Relaxed structures from a DFT study of interstitial O near the interface of HfO2/SiO2 on Si0.75Ge0.25(001) strained to Si

They can include metastable forms and reference structures, such as a clean host or a free molecule. Learned potentials proposed many of the starting structures, and made any amorphous part.

A periodic cell (Ge22H4Hf33O131Si100), relaxed in HSE06:
290
Lattice="10.8885 0 0 0 10.8885 0 1.0626 -0.3853 38.1647" pbc="T T T"
O 2.851 2.748 0.108
Si 4.067 3.83 0.234
O 8.352 8.093 0.157
Si 9.501 9.24 0.207
Si 1.613 1.719 0.342
Si 2.074 7.06 0.263
Si 4.119 9.386 0.297
Si 7.228 6.955 0.412
Si 7.515 1.745 0.483
Si 9.149 3.511 0.486
Si 0.321 8.127 1.449
Ge 2.842 0.028 1.563
Si 8.523 0.006 1.648
Si 5.691 2.711 1.589
Si 3.1 5.495 1.635
Ge 5.617 8.16 1.648
Ge 8.332 5.345 1.719
Ge 0.077 2.72 1.776
Si 9.922 6.734 2.861
Si 4.323 1.337 2.955
Ge 1.592 4.182 2.985
Si 1.53 9.495 2.985
Ge 7.046 9.566 3.002
Si 6.938 4.017 3.093
Si 4.357 6.79 3.124
Si 9.776 1.25 3.178
Ge 8.544 8.088 4.225
Si 5.624 0.006 4.406
Ge 2.952 2.713 4.362
Si 8.356 2.669 4.421
Si 0.235 5.475 4.418
Si 2.92 8.185 4.389
Si 5.67 5.385 4.455
Si 0.255 10.811 4.49
Si 7.295 6.602 5.589
Si 1.567 1.375 5.804
Si 6.97 1.359 5.766
Si 9.785 4.03 5.752
Si 4.263 4.1 5.793
Si 1.559 6.845 5.756
Si 9.72 9.482 5.774
Si 4.189 9.621 5.805
O 6.568 7.718 6.502
Ge 8.321 -0.023 7.148
Si 2.904 0.097 7.205
Si 0.212 2.715 7.171
Ge 5.602 2.713 7.156
Si 8.491 5.376 7.153
Ge 2.901 5.49 7.166
Ge 11.061 8.142 7.175
Si 5.438 8.443 7.402
Si 9.698 1.373 8.524
Ge 6.976 4.143 8.534
Si 4.256 1.415 8.616
Si 1.511 4.132 8.553
Si 9.683 6.817 8.589
Si 4.225 6.852 8.619
Ge 1.523 9.588 8.562
Si 6.94 9.674 8.698
Si 10.991 0.023 9.925
Si 2.909 2.836 9.918
Si 5.607 5.502 9.947
Si 8.308 8.211 9.944
Si 5.639 0.143 10.04
Ge 8.324 2.721 9.954
Si 11.057 5.482 9.954
Ge 2.888 8.215 10.018
Si 1.518 1.419 11.134
Si 9.673 4.136 11.285
Si 6.951 6.856 11.298
Si 4.336 9.597 11.323
Si 4.281 4.152 11.367
Si 1.498 6.833 11.366
Si 9.649 9.563 11.361
Si 6.973 1.423 11.466
Ge 2.914 0.14 12.529
Ge 11.024 2.68 12.55
Ge 8.301 5.498 12.695
Si 2.945 5.569 12.712
Si 11.038 8.21 12.708
Si 8.301 0.004 12.813
Si 5.619 2.793 12.806
Ge 5.654 8.216 12.766
Ge 1.533 4.097 13.885
Si 1.601 9.622 13.888
Si 9.736 1.342 14.075
Si 4.25 1.361 14.091
Si 9.694 6.871 14.095
Si 6.953 4.151 14.185
Si 4.204 6.937 14.199
Ge 7.004 9.552 14.364
Si 2.603 2.527 15.24
Si 10.881 5.233 15.231
Si 0.512 0.203 15.313
Si 8.675 2.993 15.323
Si 3.223 8.796 15.35
Si 5.017 10.442 15.403
Si 5.809 5.795 15.471
Si 8.216 7.862 15.647
O 1.53 1.405 15.744
O 9.784 4.12 15.791
O 7.011 6.804 15.918
H 0.758 5.837 16.34
O 3.03 3.326 16.584
O 8.139 2.219 16.658
O 11.165 10.273 16.719
H 5.252 -0.023 16.813
O 2.446 8.671 16.821
O 5.093 5.418 16.884
O 8.88 8.094 17.134
Si 1.254 9.384 17.681
Si 2.564 3.399 18.127
O 6.442 3.551 18.066
Si 7.835 2.731 18.16
O 1.043 3.996 18.239
O 10.021 5.931 18.17
Si 5.288 4.659 18.286
Si 9.772 7.518 18.368
O 11.2 8.272 18.38
O 9.197 3.493 18.639
O 2.651 1.921 18.746
O 3.8 4.231 18.797
Si 10.478 4.506 18.809
O 1.949 10.279 18.834
O 7.449 1.508 19.119
O 5.927 5.579 19.456
Si 2.046 0.768 19.68
O 8.998 7.756 19.799
O 11.432 1.271 20.051
O 6.651 10.08 20.131
Si 7.516 0.552 20.405
O 10.694 4.731 20.381
O 9.108 0.259 20.603
O 2.912 0.587 21.024
Si 6.365 5.192 20.968
Si 10.371 1.031 21.216
O 7.804 4.536 21.247
Si 9.18 7.989 21.394
Hf 5.985 8.799 21.454
O 5.26 4.166 21.596
O 6.363 6.663 21.669
O 7.054 1.212 21.795
O 3.231 5.765 21.83
O 10.342 8.945 21.781
Hf 9.692 4.462 21.991
O 4.143 8.231 22.045
O 10.015 2.413 22.061
O 9.299 6.575 22.236
O 7.834 8.562 22.208
O 2.837 3.152 22.333
O 1.546 7.712 22.309
Si 3.87 4.375 22.355
O 11.025 0.278 22.495
Si 3.004 7.194 22.532
O 5.399 10.261 22.734
Hf 3.126 1.037 22.934
O 11.263 4.804 23.31
Hf 0.688 9.239 23.292
O 2.584 9.963 23.442
Hf 7.561 6.635 23.491
Hf 6.567 0.846 23.683
O 4.879 1.937 23.735
O 1.572 1.818 23.878
O 3.825 4.605 24.008
O 6.456 5.007 23.984
Hf 10.424 1.542 24.111
O 8.84 4.863 24.108
O 8.393 1.981 24.163
O 3.335 7.213 24.204
O 5.866 7.605 24.214
Hf 1.831 3.829 24.334
Hf 4.432 9.193 24.285
O 11.451 7.827 24.82
Hf 10.413 6.032 24.887
O 8.717 7.437 24.945
O 10.631 10.609 24.893
O 6.213 10.15 25.048
O 3.706 0.325 25.228
Hf 7.486 3.605 25.174
Hf 5.029 5.914 25.15
O 10.994 3.061 25.418
O 1.364 5.481 25.613
O 6.563 1.671 25.687
Hf 4.527 2.182 25.868
O 2.703 3.002 26.047
O 5.573 4.002 26.09
Hf 2.146 7.311 26.167
O 3.7 8.768 26.185
O 6.692 6.256 26.487
O 3.742 6.02 26.666
O 8.603 9.758 26.68
O 9.779 5.988 26.764
Hf 6.819 -0.255 26.91
Hf 8.293 7.571 26.943
Hf 10.521 10.419 26.946
O 1.452 0.764 27.013
O 1.273 9.111 27.031
O 7.977 3.742 27.068
Hf 3.013 10.462 27.071
O 9.925 1.446 27.199
Hf 0.931 2.701 27.315
O 4.686 0.887 27.507
O 6.5 8.81 27.715
Hf 6.504 4.906 28.055
O 1.934 6.89 28.225
O 9.966 7.921 28.182
O 7.257 1.127 28.337
O 10.38 3.902 28.358
Hf 8.867 2.486 28.536
O 2.236 3.772 28.475
O 4.903 3.665 28.625
Hf 3.37 5.457 28.647
O 8.018 6.159 28.704
Hf 9.95 5.845 28.903
O 5.21 6.383 29
O 2.766 9.704 29.031
O 10.618 10.315 29.025
Hf 0.825 8.496 29.133
Hf 5.593 1.868 29.358
O 0.92 1.854 29.515
Hf 5.766 8.318 29.544
O 7.293 3.451 29.566
O 5.403 10.467 29.802
O 3.729 1.492 30.055
O 11.061 6.919 30.268
O 9.265 1.854 30.422
Hf 2.356 2.954 30.357
O 2.895 5.086 30.531
O 7.377 8.188 30.527
Hf 10.892 0.469 30.736
Hf 3.609 10.351 30.678
O 9.541 4.627 30.915
O 4.413 8.465 31.047
O 0.899 9.34 31.039
O 5.854 2.475 31.4
Hf 7.928 3.221 31.554
O 1.946 0.826 31.758
O 1.065 3.667 31.817
Si 10.584 4.472 32.127
Si 7.714 8.388 32.091
O 3.513 3.368 32.218
O 7.076 4.903 32.242
Hf 11.163 7.843 32.296
O 9.88 0.075 32.426
O 2.402 7.192 32.408
O 9.174 7.832 32.353
O 7.464 9.934 32.458
Hf 2.517 5.167 32.61
Si 4.831 2.577 32.669
O 7.817 1.686 32.787
O 11.242 5.79 32.77
O 3.216 9.819 32.85
O 6.512 7.571 32.912
O 4.252 1.097 33.031
Si 8.411 0.224 33.07
Si 2.745 0.451 33.145
O 4.738 5.933 33.1
Hf 4.061 7.932 33.111
O 9.782 3.559 33.237
Si 6.385 5.922 33.249
O 5.435 3.28 34.009
O 11.197 8.681 34.094
O 1.928 0.754 34.465
O 2.444 5.179 34.568
O 8.265 0.027 34.689
O 7.196 5.821 34.66
Si 9.994 3.396 34.895
O 3.422 7.593 34.962
O 11.523 2.852 35.234
O 8.813 2.452 35.421
O 9.63 4.866 35.444
O 9.278 7.423 35.405
O 3.499 2.495 35.494
Si 5.123 2.753 35.535
Si 10.769 8.102 35.527
Si 1.967 1.921 35.598
Si 8.494 6.026 35.625
Si 2.457 6.427 35.589
Si 7.819 1.194 35.708
O 6.211 1.531 35.662
O 11.843 6.953 35.893
O 5.455 3.738 36.792
O 10.814 9.174 36.775
O 2.892 5.853 37.047
O 1.881 1.223 37.055
O 7.872 5.968 37.121
O 8.141 0.711 37.204
H 10.716 3.548 37.333
H 5.852 9.616 37.287
O 4.114 7.886 37.934

A periodic cell (Ge22H4Hf33O131Si100, charge +1, net moment 1 μB), relaxed in HSE06:
290
Lattice="10.8885 0 0 0 10.8885 0 1.0626 -0.3853 38.1647" pbc="T T T"
O 2.855 2.75 0.131
Si 4.071 3.833 0.22
Si 2.08 7.059 0.244
O 8.355 8.097 0.179
Si 9.506 9.242 0.193
Si 1.615 1.723 0.329
Si 4.13 9.389 0.284
Si 7.234 6.953 0.399
Si 7.52 1.743 0.463
Si 9.157 3.51 0.469
Si 0.33 8.129 1.442
Ge 2.848 0.028 1.562
Si 8.528 0.01 1.643
Si 5.7 2.713 1.583
Si 3.104 5.498 1.632
Ge 8.341 5.338 1.716
Ge 5.623 8.161 1.651
Ge 0.077 2.722 1.78
Si 9.928 6.735 2.844
Si 4.327 1.341 2.941
Ge 1.594 4.187 2.971
Si 1.533 9.495 2.979
Ge 7.05 9.572 2.992
Si 6.942 4.016 3.088
Si 4.359 6.792 3.12
Si 9.777 1.251 3.176
Ge 8.552 8.085 4.226
Si 5.624 0.008 4.411
Ge 2.955 2.715 4.368
Si 8.359 2.67 4.424
Si 0.233 5.473 4.422
Si 2.922 8.188 4.391
Si 5.675 5.384 4.451
Si 0.26 10.812 4.488
Si 7.295 6.603 5.587
Si 1.559 6.845 5.749
Si 1.566 1.378 5.802
Si 6.97 1.36 5.763
Si 9.785 4.03 5.753
Si 4.267 4.104 5.788
Si 9.725 9.484 5.767
Si 4.186 9.626 5.806
O 6.561 7.718 6.494
Ge 8.323 -0.025 7.156
Si 2.902 0.101 7.208
Si 0.213 2.717 7.176
Ge 5.605 2.715 7.167
Si 8.492 5.377 7.155
Ge 2.9 5.489 7.174
Ge 11.063 8.142 7.184
Si 5.439 8.445 7.401
Si 9.699 1.375 8.523
Ge 6.979 4.147 8.535
Si 4.253 1.415 8.619
Si 1.511 4.131 8.556
Si 9.681 6.817 8.59
Si 4.225 6.855 8.618
Ge 1.523 9.591 8.562
Si 6.939 9.673 8.7
Si 10.988 0.023 9.937
Si 2.909 2.837 9.927
Si 5.638 0.143 10.045
Ge 8.325 2.72 9.968
Si 5.606 5.503 9.958
Si 11.057 5.483 9.96
Ge 2.888 8.213 10.027
Si 8.308 8.21 9.951
Si 1.516 1.42 11.137
Si 9.672 4.141 11.289
Si 6.95 6.859 11.302
Si 4.335 9.597 11.324
Si 4.279 4.152 11.374
Si 1.495 6.835 11.37
Si 9.645 9.563 11.366
Si 6.969 1.423 11.472
Ge 2.91 0.139 12.543
Ge 11.023 2.68 12.566
Ge 8.296 5.498 12.713
Si 2.943 5.572 12.719
Si 11.035 8.209 12.716
Si 8.297 0.002 12.821
Si 5.618 2.795 12.816
Ge 5.653 8.219 12.78
Ge 1.531 4.103 13.89
Si 1.598 9.619 13.893
Si 9.734 1.338 14.08
Si 4.248 1.363 14.098
Si 9.694 6.872 14.102
Si 6.949 4.149 14.197
Si 4.2 6.94 14.205
Ge 7.002 9.554 14.374
Si 10.882 5.234 15.247
Si 0.508 0.199 15.326
Si 2.599 2.531 15.254
Si 8.673 2.987 15.339
Si 3.218 8.797 15.364
Si 5.015 10.447 15.416
Si 5.802 5.796 15.487
O 1.524 1.406 15.737
Si 8.217 7.861 15.663
O 9.784 4.117 15.784
O 7.009 6.805 15.911
H 0.762 5.839 16.351
O 3.023 3.332 16.589
O 8.141 2.208 16.664
O 11.164 10.266 16.722
H 5.256 -0.017 16.823
O 2.441 8.668 16.825
O 5.08 5.43 16.892
O 8.881 8.094 17.14
Si 1.251 9.381 17.697
O 6.442 3.56 18.034
Si 2.559 3.398 18.14
Si 7.828 2.732 18.169
O 1.039 3.996 18.238
O 10.018 5.927 18.161
Si 5.287 4.66 18.293
Si 9.769 7.511 18.381
O 11.199 8.265 18.382
O 9.194 3.493 18.634
O 2.648 1.916 18.74
O 3.8 4.228 18.8
Si 10.474 4.505 18.818
O 1.951 10.281 18.835
O 7.425 1.518 19.125
O 5.933 5.575 19.456
Si 2.047 0.769 19.69
O 8.991 7.75 19.801
O 11.432 1.272 20.051
O 6.648 10.079 20.127
Si 7.51 0.551 20.407
O 10.692 4.736 20.383
O 9.106 0.268 20.583
O 2.917 0.586 21.026
Si 6.368 5.193 20.974
Si 10.366 1.032 21.214
O 7.806 4.533 21.241
Si 9.178 7.99 21.399
Hf 5.982 8.803 21.46
O 5.261 4.167 21.594
O 6.366 6.666 21.667
O 7.056 1.207 21.799
O 3.23 5.762 21.826
O 10.346 8.946 21.765
Hf 9.689 4.461 22
O 4.141 8.229 22.036
O 10.012 2.415 22.056
O 9.297 6.576 22.237
O 7.835 8.568 22.21
O 2.84 3.149 22.33
O 1.545 7.711 22.303
Si 3.87 4.374 22.354
O 11.014 0.277 22.492
Si 3.002 7.192 22.528
O 5.391 10.265 22.735
Hf 3.129 1.037 22.942
O 11.263 4.806 23.307
Hf 0.686 9.236 23.287
O 2.58 9.961 23.439
Hf 7.56 6.64 23.496
Hf 6.566 0.846 23.689
O 4.881 1.941 23.738
O 1.569 1.817 23.874
O 3.824 4.606 24.006
O 6.456 5.009 23.981
Hf 10.421 1.54 24.111
O 8.84 4.863 24.104
O 8.392 1.983 24.161
O 3.334 7.214 24.2
O 5.864 7.608 24.209
Hf 1.83 3.828 24.331
Hf 4.428 9.194 24.285
O 11.45 7.826 24.814
Hf 10.413 6.031 24.887
O 8.719 7.439 24.945
O 10.63 10.607 24.89
O 6.21 10.149 25.049
Hf 5.028 5.915 25.147
O 3.702 0.327 25.222
Hf 7.484 3.605 25.172
O 10.993 3.063 25.414
O 1.364 5.48 25.612
O 6.563 1.671 25.689
Hf 4.527 2.185 25.87
O 2.702 3.001 26.045
O 5.572 4.003 26.087
Hf 2.143 7.311 26.163
O 3.698 8.768 26.183
O 6.691 6.255 26.483
O 3.742 6.021 26.664
O 8.601 9.758 26.678
O 9.778 5.986 26.763
Hf 6.816 -0.258 26.91
Hf 8.291 7.571 26.942
Hf 10.518 10.418 26.941
O 1.449 0.765 27.012
O 1.27 9.11 27.027
O 7.976 3.741 27.066
Hf 3.01 10.463 27.066
O 9.923 1.447 27.193
Hf 0.928 2.702 27.31
O 4.683 0.885 27.505
O 6.501 8.804 27.713
Hf 6.501 4.904 28.051
O 1.928 6.887 28.221
O 9.965 7.919 28.18
O 7.255 1.123 28.338
O 10.378 3.899 28.358
Hf 8.865 2.484 28.53
O 2.234 3.771 28.473
O 4.901 3.659 28.619
Hf 3.366 5.457 28.64
O 8.016 6.156 28.702
Hf 9.948 5.843 28.897
O 5.207 6.379 28.998
O 2.763 9.7 29.024
O 10.615 10.314 29.022
Hf 0.823 8.496 29.126
Hf 5.59 1.865 29.351
O 0.919 1.852 29.515
Hf 5.767 8.313 29.539
O 7.289 3.448 29.563
O 5.398 10.458 29.795
O 3.729 1.487 30.058
O 11.057 6.921 30.269
O 9.26 1.852 30.421
Hf 2.356 2.951 30.351
O 2.893 5.086 30.529
O 7.378 8.185 30.525
Hf 10.89 0.468 30.73
Hf 3.605 10.344 30.669
O 9.538 4.623 30.917
O 4.411 8.458 31.046
O 0.904 9.34 31.035
O 5.856 2.468 31.399
Hf 7.926 3.216 31.545
O 1.945 0.826 31.76
O 1.067 3.666 31.816
Si 10.585 4.47 32.124
Si 7.714 8.389 32.087
O 3.514 3.368 32.216
O 7.078 4.899 32.243
Hf 11.161 7.84 32.281
O 9.881 0.071 32.425
O 2.4 7.191 32.408
O 9.172 7.835 32.36
O 7.46 9.936 32.456
Hf 2.516 5.166 32.597
Si 4.831 2.575 32.663
O 7.82 1.69 32.797
O 11.241 5.789 32.77
O 6.512 7.571 32.911
O 3.221 9.818 32.85
O 4.252 1.102 33.046
Si 8.411 0.223 33.063
Si 2.747 0.449 33.141
O 4.739 5.931 33.1
Hf 4.063 7.931 33.098
O 9.789 3.557 33.24
Si 6.385 5.921 33.242
O 5.435 3.282 34.005
O 11.206 8.674 34.09
O 1.932 0.752 34.467
O 2.44 5.174 34.566
O 8.268 0.022 34.686
O 7.196 5.821 34.659
Si 9.997 3.394 34.889
O 3.426 7.593 34.964
O 11.525 2.853 35.245
O 8.823 2.449 35.435
O 9.283 7.42 35.415
O 3.502 2.495 35.51
Si 5.125 2.752 35.523
O 9.632 4.861 35.452
Si 10.777 8.096 35.516
Si 1.969 1.923 35.589
Si 8.497 6.023 35.612
Si 2.461 6.426 35.574
Si 7.823 1.192 35.695
O 6.215 1.534 35.669
O 11.851 6.956 35.909
O 5.456 3.738 36.789
O 10.813 9.174 36.77
O 2.901 5.849 37.039
O 1.881 1.227 37.056
O 7.875 5.968 37.118
O 8.138 0.703 37.199
H 10.747 3.562 37.332
H 5.865 9.619 37.279
O 4.124 7.887 37.938
